First-principles data

β-Ga₂O₃, pair made of an oxygen vacancy and a lithium-on-gallium substitution, charge +2, spin 1, on the Ga site with 4 O at a mean 1.84 Å and the O site with 3 Ga at a mean 1.91 Å, about Cs symmetry, nucleus: O with 3 Ga at 1.86 to 2.02 Å, 2.5 Å from the atom with the most spin, mean of 2 alike
functional: HSE06 hybrid DFT
isotropic ¹⁷O hyperfine constant A_iso: -18.7 MHz
A_dip(¹⁷O) (A∥ = A_iso + 2A_dip): -13.5 MHz
oxygen-17 quadrupole coupling constant (QCC): 2.74 MHz
electric field gradient asymmetry parameter: 0.13
net spin within the atom's Voronoi cell: 0.154 electrons
integrated s spin density inside the atomic PAW sphere: 0.005 electrons

wurtzite ZnO in P63mc, Ag on Zn's site next to N on O's site, charge +1, spin 1/2, about Cs symmetry, nucleus: O with 4 Zn at 1.95 to 1.99 Å, 4.78 Å from the atom with the most spin, mean of 2 alike
functional: r²SCAN on HSE06 geometries
remark: this charge is never the stable one; the ground state is unsure; in a test radical the isotropic part was over 25% off the all-electron value
isotropic ¹⁷O hyperfine constant A_iso: 4.25 MHz
A_dip(¹⁷O) (A∥ = A_iso + 2A_dip): 1.60 MHz

baddeleyite-type HfO₂, pair made of a scandium-on-hafnium substitution and a scandium-on-hafnium substitution, charge -1, spin 1/2, about C1 symmetry, nucleus: O with 3 Hf at 2.04 to 2.18 Å, 2.71 Å from the atom with the most spin
functional: r²SCAN on HSE06 geometries
remark: this charge is never the stable one; in a test radical the isotropic part was over 25% off the all-electron value
isotropic ¹⁷O hyperfine constant A_iso: -13.6 MHz
A_dip(¹⁷O) (A∥ = A_iso + 2A_dip): -10.7 MHz

monoclinic ZrO2 in P21/c, Cl on O's site next to F on O's site, charge -1, spin 1/2, on the O site with 3 Zr at a mean 2.09 Å and the O site with 3 Zr at a mean 2.09 Å, about C1 symmetry, nucleus: O with 4 Zr at 2.15 to 2.26 Å, 3.81 Å from the atom with the most spin
functional: HSE06 hybrid DFT
remark: this charge is never the stable one
isotropic ¹⁷O hyperfine constant A_iso: -0.93 MHz
A_dip(¹⁷O) (A∥ = A_iso + 2A_dip): -3.45 MHz
oxygen-17 quadrupole coupling constant (QCC): -0.60 MHz
electric field gradient asymmetry parameter: 0.37
net spin within the atom's Voronoi cell: 0.037 electrons
p contribution to the site's PAW-sphere spin magnetisation: 0.011 electrons

θ-Al₂O₃, pair made of hydrogen in an interstitial position and a gallium-on-aluminum substitution, charge 0, spin 1/2, on the Al site with 4 O at a mean 1.77 Å, about C1 symmetry, nucleus: O with 3 Al at 1.77 to 1.88 Å, 2.22 Å from the atom with the most spin
functional: HSE06 hybrid DFT
remark: this charge is never the stable one
isotropic ¹⁷O hyperfine constant A_iso: -38.6 MHz
A_dip(¹⁷O) (A∥ = A_iso + 2A_dip): -6.79 MHz
oxygen-17 quadrupole coupling constant (QCC): 2.98 MHz
electric field gradient asymmetry parameter: 0.16
net spin within the atom's Voronoi cell: 0.039 electrons
integrated s spin density inside the atomic PAW sphere: 0.005 electrons

HfZrO₄ in Pc, monoclinic, pair made of a titanium-on-hafnium substitution and a magnesium-on-hafnium substitution, polar orthorhombic phase, Hf and Zr in alternate (001) planes, charge -1, spin 1/2, about C1 symmetry, nucleus: O with 1 Ti at 1.78 Å, 1 Zr at 2.22 Å and 1 Mg at 2.34 Å, 2.71 Å from the atom with the most spin
functional: r²SCAN on HSE06 geometries
remark: this charge is never the stable one; in a test radical the isotropic part was over 25% off the all-electron value
isotropic ¹⁷O hyperfine constant A_iso: -7.39 MHz
A_dip(¹⁷O) (A∥ = A_iso + 2A_dip): -6.54 MHz

argutite (GeO₂), pair made of a silicon-on-germanium substitution and a gallium-on-germanium substitution, charge +1, spin 1, about Cs symmetry, nucleus: O with 3 Ge at 1.89 to 1.90 Å, 2.64 Å from the atom with the most spin, mean of 2 alike
functional: r²SCAN on HSE06 geometries
remark: in a test radical the isotropic part was over 25% off the all-electron value
isotropic ¹⁷O hyperfine constant A_iso: -2.79 MHz
A_dip(¹⁷O) (A∥ = A_iso + 2A_dip): -3.92 MHz

rutile TiO₂ in P4₂/mnm, tetragonal, ruthenium-on-titanium substitution, charge 0, spin 1, about D2h symmetry, nucleus: O with 3 Ti at 1.91 to 1.99 Å, 5.39 Å from the atom with the most spin, mean of 4 alike
functional: PBEsol on HSE06 geometries
isotropic ¹⁷O hyperfine constant A_iso: -0.18 MHz
A_dip(¹⁷O) (A∥ = A_iso + 2A_dip): -0.33 MHz
net spin within the atom's Voronoi cell: 0.005 electrons

tetragonal SrTiO₃ in I4/mcm, tetragonal, iridium-on-titanium substitution, charge +1, spin 1, about C1 symmetry, nucleus: O with 1 Ir at 1.96 Å, 1 Ti at 2.00 Å and 2 Sr at 2.65 to 2.75 Å, 1.96 Å from the atom with the most spin, mean of 2 alike
functional: DD-PBE0 on HSE06 geometries
remark: some of the distortion may be the host's own
isotropic ¹⁷O hyperfine constant A_iso: -1.73 MHz
A_dip(¹⁷O) (A∥ = A_iso + 2A_dip): -5.70 MHz
oxygen-17 quadrupole coupling constant (QCC): -6.02 MHz
net spin within the atom's Voronoi cell: 0.066 electrons

MgO in Fm-3m, vanadium (V, which isn't a vacancy) on Mg's site, charge +1, spin 1, about D4h symmetry, nucleus: O with 1 V at 2.08 Å and 5 Mg at 2.11 to 2.14 Å, 2.08 Å from the atom with the most spin, mean of 2 alike
functional: DD-PBE0 on HSE06 geometries
isotropic ¹⁷O hyperfine constant A_iso: 0.79 MHz
A_dip(¹⁷O) (A∥ = A_iso + 2A_dip): 1.63 MHz
oxygen-17 quadrupole coupling constant (QCC): -1.45 MHz
net spin within the atom's Voronoi cell: 0.037 electrons

α-quartz SiO2 in P3221, As on Si's site next to Hf on Si's site, charge 0, spin 1/2, about C1 symmetry, nucleus: O with 1 Si at 1.63 Å and 1 As at 1.75 Å, 1.75 Å from the atom with the most spin
functional: r²SCAN on HSE06 geometries
remark: this charge is never the stable one; in a test radical the isotropic part was over 25% off the all-electron value
isotropic ¹⁷O hyperfine constant A_iso: -42.6 MHz
A_dip(¹⁷O) (A∥ = A_iso + 2A_dip): -9.94 MHz

c-In₂O₃, pair made of a magnesium-on-indium substitution and a magnesium-on-indium substitution, charge -1, spin 1/2, on the In site with 6 O at a mean 2.18 Å and the In site with 6 O at a mean 2.19 Å, about C1 symmetry, nucleus: O with 1 Mg at 2.10 Å and 3 In at 2.17 to 2.24 Å, 2.62 Å from the atom with the most spin
functional: HSE06 hybrid DFT
remark: this charge is never the stable one
isotropic ¹⁷O hyperfine constant A_iso: -18.8 MHz
A_dip(¹⁷O) (A∥ = A_iso + 2A_dip): -15.2 MHz
oxygen-17 quadrupole coupling constant (QCC): 1.27 MHz
electric field gradient asymmetry parameter: 0.40
net spin within the atom's Voronoi cell: 0.087 electrons
integrated s spin density inside the atomic PAW sphere: 0.003 electrons

zircon-type HfSiO₄, germanium-on-hafnium substitution, charge +1, spin 1/2, about C1 symmetry, nucleus: O with 1 Si at 1.67 Å and 1 Hf at 2.16 Å, with the most spin
functional: PBEsol on HSE06 geometries
isotropic ¹⁷O hyperfine constant A_iso: -20.8 MHz
A_dip(¹⁷O) (A∥ = A_iso + 2A_dip): -73.6 MHz
oxygen-17 quadrupole coupling constant (QCC): -7.00 MHz
net spin within the atom's Voronoi cell: 0.481 electrons